DFT results

Formula	Space group	Method	Result
Mg6Se5S	C2/m	the study of doping limits (r²SCAN, against HSE06's band edges)	EC − EF at the n-type doping limit -0.23 eV; p-type doping limit above the VBM -0.01 eV; max(n-type doping limit below CBM, p-type doping limit above VBM) -0.01 eV
In3AgAs2S2	P-4m2	the study of doping limits (r²SCAN+rVV10, against HSE06's band edges)	EC − EF at the n-type doping limit -0.64 eV; p-type doping limit above the VBM 0.52 eV
rubidium zinc tin sulfide (Rb2Zn3Sn2S8)	Cccm	the study of doping limits (r²SCAN, against HSE06's band edges)	EC − EF at the n-type doping limit 0.96 eV; p-type doping limit above the VBM 1.48 eV; doping limit (lesser of n-type and p-type) 0.96 eV
rubidium lithium vanadium selenide (Rb2LiVSe4)	Fddd	the study of doping limits (r²SCAN+rVV10, against HSE06's band edges)	EC − EF at the n-type doping limit 0.17 eV; p-type doping limit above the VBM 0.27 eV; max(n-type doping limit below CBM, p-type doping limit above VBM) 0.27 eV
ordered WSe1.5S0.5	Cm	the study of doping limits (r²SCAN+rVV10, against HSE06's band edges)	EC − EF at the n-type doping limit -0.87 eV; p-type doping limit above the VBM -1.72 eV
Mg32Cs8Sb3As21	P4mm	the study of doping limits (r²SCAN, against HSE06's band edges)	EC − EF at the n-type doping limit -0.38 eV; p-type doping limit above the VBM -0.07 eV
CuAu-ordered InCuS2	P-4m2	the study of doping limits (r²SCAN, against HSE06's band edges)	EC − EF at the n-type doping limit -0.30 eV; p-type doping limit above the VBM -0.15 eV
barium vanadium oxide (Ba3V2O8)	R-3m	the study of doping limits (r²SCAN, against HSE06's band edges)	EC − EF at the n-type doping limit -0.10 eV
ordered InAs0.25P0.75	P-43m	the study of doping limits (r²SCAN+rVV10, against HSE06's band edges)	EC − EF at the n-type doping limit -0.92 eV; p-type doping limit above the VBM -0.47 eV
rutile SnO2	-	the study of doping limits (r²SCAN, against HSE06's band edges)	EC − EF at the n-type doping limit -2.52 eV; p-type doping limit above the VBM 0.58 eV
Li2TbYTe4	P2/m	the study of doping limits (r²SCAN+rVV10, against HSE06's band edges)	EC − EF at the n-type doping limit -0.69 eV
Zn2Sc2O5	R3m	the study of doping limits (r²SCAN, against HSE06's band edges)	EC − EF at the n-type doping limit 2.00 eV; p-type doping limit above the VBM 1.71 eV